Simulation summary

With DFT-LDA, we obtain for the (131) surface of MoCr3 [Cmcm] (no spin) a surface energy per unit area of 3.71 J/m².
Calculations on MgZrSb [I4/mmm, #139] with G0W0@r²SCAN yield a G0W0 electron lifetime at 2 eV of 6.2 fs, an electron λ_inel (2 eV, G₀W₀) of 2.5 nm, an electron λ_inel (5 eV, G₀W₀) of 1.0 nm, a G0W0 hole lifetime at 2 eV of 7.0 fs and a hole λ_inel (2 eV, G₀W₀) of 3.2 nm.